Computed values

HfOs2 [P63/mmc], r2SCAN structure
functional: r²SCAN+SOC + Boltzmann transport with a constant mean free path
remark: the same calculation in r2SCAN missed its lab check
n_H(295 K) from the magnitude of the mean Hall coefficient: 2.12 ×10²² cm⁻³
295 K Hall mobility per nm of MFP: 1.45 cm²/(V s)

antiperovskite SnY3C, geometry optimized at the r²SCAN level
functional: r²SCAN + Boltzmann transport with a constant mean free path
remark: this method missed its lab check
n_H(295 K) from the magnitude of the mean Hall coefficient: 0.906 ×10²² cm⁻³
295 K Hall mobility per nm of MFP: 3.05 cm²/(V s)

Y3Pt2Ga9 [Immm], r2SCAN structure, axes a < b < c
functional: PBEsol + Boltzmann transport with a constant mean free path
remark: the same calculation in r2SCAN missed its lab check; so anisotropic that a polycrystal's value can lie far from the mean
n_H(295 K) from the magnitude of the mean Hall coefficient: 3.56 ×10²² cm⁻³
295 K Hall mobility per nm of MFP: 0.862 cm²/(V s)

RhLaSi3 [I4mm, #107], geometry optimized at the r²SCAN level
functional: r²SCAN + Boltzmann transport with a constant mean free path
remark: this method missed its lab check; the bands' parts of the mean Hall coefficient nearly cancel, so unequal scattering could change even its sign
n_H(295 K) from the magnitude of the mean Hall coefficient: 5.99 ×10²² cm⁻³
295 K Hall mobility per nm of MFP: 0.608 cm²/(V s)

Ir7Sc4Ge6 [Im-3m, #229], geometry optimized at the r²SCAN level
functional: r²SCAN + Boltzmann transport with a constant mean free path
remark: this method missed its lab check; the bands' parts of the mean Hall coefficient nearly cancel, so unequal scattering could change even its sign
n_H(295 K) from the magnitude of the mean Hall coefficient: 9.55 ×10²² cm⁻³
295 K Hall mobility per nm of MFP: 0.258 cm²/(V s)

RhLi4H4 [I4/m, #87], geometry optimized at the r²SCAN level
functional: r²SCAN+SOC + Boltzmann transport with a constant mean free path
remark: the same calculation in r2SCAN missed its lab check
n_H(295 K) from the magnitude of the mean Hall coefficient: 1.87 ×10²² cm⁻³
295 K Hall mobility per nm of MFP: 1.63 cm²/(V s)

W2B [I4/mcm], r2SCAN structure
functional: r²SCAN+SOC + Boltzmann transport with a constant mean free path
remark: the same calculation in r2SCAN missed its lab check; the lattice has imaginary phonons at 295 K in one or more functionals
n_H(295 K) from the magnitude of the mean Hall coefficient: 3.35 ×10²² cm⁻³
295 K Hall mobility per nm of MFP: 1.86 cm²/(V s)

CrB-type TaB, r2SCAN-relaxed structure, c < a < b
functional: HSE06 + Boltzmann transport with a constant mean free path
remark: the same calculation in r2SCAN missed its lab check
n_H(295 K) from the magnitude of the mean Hall coefficient: 0.966 ×10²² cm⁻³
295 K Hall mobility per nm of MFP: 4.39 cm²/(V s)

SrHg2Sn2 [C2/m], r2SCAN structure, axes b < c < a
functional: r²SCAN+SOC + Boltzmann transport with a constant mean free path
remark: the same calculation in r2SCAN missed its lab check
n_H(295 K) from the magnitude of the mean Hall coefficient: 1.44 ×10²² cm⁻³
295 K Hall mobility per nm of MFP: 0.959 cm²/(V s)

LaPdSn [P-62m], r2SCAN structure
functional: PBEsol + Boltzmann transport with a constant mean free path
remark: the same calculation in r2SCAN missed its lab check; so anisotropic that a polycrystal's value can lie far from the mean
n_H(295 K) from the magnitude of the mean Hall coefficient: 0.714 ×10²² cm⁻³
295 K Hall mobility per nm of MFP: 2.00 cm²/(V s)

Pd3La7 [P6_3mc, #186], geometry optimized at the r²SCAN level
functional: PBEsol + Boltzmann transport with a constant mean free path
remark: the same calculation in r2SCAN missed its lab check
n_H(295 K) from the magnitude of the mean Hall coefficient: 2.39 ×10²² cm⁻³
295 K Hall mobility per nm of MFP: 0.857 cm²/(V s)

V2CAs MAX phase, geometry optimized at the r²SCAN level
functional: PBEsol + Boltzmann transport with a constant mean free path
remark: the same calculation in r2SCAN missed its lab check
n_H(295 K) from the magnitude of the mean Hall coefficient: 3.89 ×10²² cm⁻³
295 K Hall mobility per nm of MFP: 1.48 cm²/(V s)

ZrLa3Sb5 [P6_3/mcm, #193], geometry optimized at the r²SCAN level
functional: PBEsol + Boltzmann transport with a constant mean free path
remark: the same calculation in r2SCAN missed its lab check; without dispersion, so weakly bound layers or chains may lie too far apart; may not be converged; so anisotropic that a polycrystal's value can lie far from the mean
n_H(295 K) from the magnitude of the mean Hall coefficient: 1.31 ×10²² cm⁻³
295 K Hall mobility per nm of MFP: 1.38 cm²/(V s)

Bi2Pd3S2 [I2_13, #199], geometry optimized at the r²SCAN level
functional: LAK + Boltzmann transport with a constant mean free path
remark: the same calculation in r2SCAN missed its lab check
n_H(295 K) from the magnitude of the mean Hall coefficient: 1.37 ×10²² cm⁻³
295 K Hall mobility per nm of MFP: 1.55 cm²/(V s)

Al3Ir [P63/mmc], r2SCAN structure
functional: LAK + Boltzmann transport with a constant mean free path
remark: the same calculation in r2SCAN missed its lab check
n_H(295 K) from the magnitude of the mean Hall coefficient: 3.24 ×10²² cm⁻³
295 K Hall mobility per nm of MFP: 0.697 cm²/(V s)

AuBe5-type Cu5Zr, geometry optimized at the r²SCAN level
functional: HSE06 + Boltzmann transport with a constant mean free path
remark: the same calculation in r2SCAN missed its lab check; the mean Hall coefficient's sign depends on the scattering that is assumed
n_H(295 K) from the magnitude of the mean Hall coefficient: 4.31 ×10²² cm⁻³
295 K Hall mobility per nm of MFP: 1.32 cm²/(V s)

Ca2Rh5B4 [Fmmm], r2SCAN structure, axes a < b < c
functional: HSE06 + Boltzmann transport with a constant mean free path
remark: the same calculation in r2SCAN missed its lab check
n_H(295 K) from the magnitude of the mean Hall coefficient: 1.39 ×10²² cm⁻³
295 K Hall mobility per nm of MFP: 2.35 cm²/(V s)

Sn2La [Cmmm, #65], after r2SCAN structural relaxation, unit cell with a < c < b
functional: HSE06 + Boltzmann transport with a constant mean free path
remark: the same calculation in r2SCAN missed its lab check
n_H(295 K) from the magnitude of the mean Hall coefficient: 2.78 ×10²² cm⁻³
295 K Hall mobility per nm of MFP: 1.11 cm²/(V s)

TlMg2Li [Fm-3m, #225], geometry optimized at the r²SCAN level
functional: LAK + Boltzmann transport with a constant mean free path
remark: the same calculation in r2SCAN missed its lab check; the lattice has imaginary phonons at 295 K in one or more functionals
n_H(295 K) from the magnitude of the mean Hall coefficient: 12.4 ×10²² cm⁻³
295 K Hall mobility per nm of MFP: 0.234 cm²/(V s)

NiCaGe2 [Cmcm, #63], r2SCAN-relaxed structure, c < a < b
functional: LAK + Boltzmann transport with a constant mean free path
remark: the same calculation in r2SCAN missed its lab check
n_H(295 K) from the magnitude of the mean Hall coefficient: 4.27 ×10²² cm⁻³
295 K Hall mobility per nm of MFP: 1.05 cm²/(V s)

InNbS2 [P-6m2], r2SCAN structure
functional: HSE06 + Boltzmann transport with a constant mean free path
remark: the same calculation in r2SCAN missed its lab check
n_H(295 K) from the magnitude of the mean Hall coefficient: 1.93 ×10²² cm⁻³
295 K Hall mobility per nm of MFP: 1.29 cm²/(V s)

Ni2SrGe [P6_3/mmc, #194], geometry optimized at the r²SCAN level
functional: LAK + Boltzmann transport with a constant mean free path
remark: the same calculation in r2SCAN missed its lab check; so anisotropic that a polycrystal's value can lie far from the mean
n_H(295 K) from the magnitude of the mean Hall coefficient: 13.7 ×10²² cm⁻³
295 K Hall mobility per nm of MFP: 0.420 cm²/(V s)

hexagonal Ti5Si3, geometry optimized at the r²SCAN level
functional: r²SCAN + Boltzmann transport with a constant mean free path
remark: this method missed its lab check; the bands' parts of the mean Hall coefficient nearly cancel, so unequal scattering could change even its sign
n_H(295 K) from the magnitude of the mean Hall coefficient: 10.4 ×10²² cm⁻³
295 K Hall mobility per nm of MFP: 0.273 cm²/(V s)

IrZr [Cmcm, #63], after r2SCAN structural relaxation, unit cell with a < c < b
functional: PBEsol + Boltzmann transport with a constant mean free path
remark: the same calculation in r2SCAN missed its lab check; so anisotropic that a polycrystal's value can lie far from the mean
n_H(295 K) from the magnitude of the mean Hall coefficient: 1.37 ×10²² cm⁻³
295 K Hall mobility per nm of MFP: 2.68 cm²/(V s)

CdPt2Ca2 [Immm, #71], crystal structure from r²SCAN, cell edges a, b, c in order of increasing length
functional: HSE06 + Boltzmann transport with a constant mean free path
remark: the same calculation in r2SCAN missed its lab check
n_H(295 K) from the magnitude of the mean Hall coefficient: 4.12 ×10²² cm⁻³
295 K Hall mobility per nm of MFP: 1.04 cm²/(V s)

Ga2Hf [I4_1/amd, #141], geometry optimized at the r²SCAN level
functional: LAK + Boltzmann transport with a constant mean free path
remark: the same calculation in r2SCAN missed its lab check
n_H(295 K) from the magnitude of the mean Hall coefficient: 20.3 ×10²² cm⁻³
295 K Hall mobility per nm of MFP: 0.164 cm²/(V s)

Heusler InZrCu2, geometry optimized at the r²SCAN level
functional: LAK + Boltzmann transport with a constant mean free path
remark: the same calculation in r2SCAN missed its lab check
n_H(295 K) from the magnitude of the mean Hall coefficient: 2.85 ×10²² cm⁻³
295 K Hall mobility per nm of MFP: 1.66 cm²/(V s)

Be3Nb [R-3m, #166], geometry optimized at the r²SCAN level
functional: HSE06 + Boltzmann transport with a constant mean free path
remark: the same calculation in r2SCAN missed its lab check
n_H(295 K) from the magnitude of the mean Hall coefficient: 1.91 ×10²² cm⁻³
295 K Hall mobility per nm of MFP: 1.65 cm²/(V s)

MgZn2-type Re2Zr, geometry optimized at the r²SCAN level
functional: r²SCAN + Boltzmann transport with a constant mean free path
remark: this method missed its lab check; the bands' parts of the mean Hall coefficient nearly cancel, so unequal scattering could change even its sign
n_H(295 K) from the magnitude of the mean Hall coefficient: 9.58 ×10²² cm⁻³
295 K Hall mobility per nm of MFP: 0.564 cm²/(V s)

MAX-phase Ti2GeC, geometry optimized at the r²SCAN level
functional: LAK + Boltzmann transport with a constant mean free path
remark: the same calculation in r2SCAN missed its lab check
n_H(295 K) from the magnitude of the mean Hall coefficient: 3.71 ×10²² cm⁻³
295 K Hall mobility per nm of MFP: 1.35 cm²/(V s)

Y5Ge3 [P6_3/mcm, #193], geometry optimized at the r²SCAN level
functional: r²SCAN + Boltzmann transport with a constant mean free path
remark: this method missed its lab check
n_H(295 K) from the magnitude of the mean Hall coefficient: 0.377 ×10²² cm⁻³
295 K Hall mobility per nm of MFP: 3.85 cm²/(V s)

AuMg3 [P-3c1, #165], geometry optimized at the r²SCAN level
functional: PBEsol + Boltzmann transport with a constant mean free path
remark: the same calculation in r2SCAN missed its lab check
n_H(295 K) from the magnitude of the mean Hall coefficient: 9.59 ×10²² cm⁻³
295 K Hall mobility per nm of MFP: 0.412 cm²/(V s)